Computed values

SrRhPdP2 (space group I-4m2) | hybrid DFT (HSE06) | density of states within about 0.2 eV of the Fermi level 0.404 states/eV per atom
hexagonal Nb3Te4 (niobium telluride) (space group P6_3/m), point defect In_Nb, site fraction 1/18 | TM | density of states within about 0.4 eV of the Fermi level 0.445 states/eV per atom
tetragonal Ca5GaGe2 (calcium gallium germanide) (space group I4/mcm) | optPBE-vdW | density of states within about 0.4 eV of the Fermi level 0.655 states/eV per atom
Mg5In6Al (space group Immm), neutral In vacancy (next to 1 Al, 4 In and 7 Mg), 36-atom cell | DFT (LDA) | density of states within about 0.4 eV of the Fermi level 0.406 states/eV per atom
monoclinic Al5PSb3As (space group Cm) | WC | mean electron mass 0.37 m_e
cubic intermetallic MnIrCoAl (space group F-43m) | DFT (LDA) (remark: doubtful: it includes the strain energy of another functional's geometry) | energy of formation -0.38 eV/atom
tetragonal Mg2Ru2P (magnesium ruthenium phosphide) (space group P4/mbm), (100) facet, 6.0 Å slab | DFT (r2SCAN) (remark: doubtful) | density of states within about 0.2 eV of the Fermi level 0.455 states/eV per atom
orthorhombic Ba5SrTi4O14 (barium strontium titanium oxide) (space group Amm2) | hybrid DFT (HSE06) | energy of formation -3.21 eV/atom